Calculated properties

According to DFT-PBEsol, HfZrO4 in P21/c has a static permittivity of 30.8. Measurements on Hf0.5Zr0.5O2 (alloy) find a static permittivity of 61 (10 nm film, 1 kHz, zero bias, oxygen-deficient (0.1 s ozone dose), mixed orthorhombic/tetragonal, small-signal capacitance). At the DFT-PBEsol level, cubic KB3H3 in Fm-3m shows a static permittivity of 5.2. According to DFT-PBEsol, orthorhombic Lu2SO2 in Ima2 has a static permittivity of 15.7. According to DFT-PBEsol, monoclinic AlInB3N5 in Cm has a static permittivity of 11.5.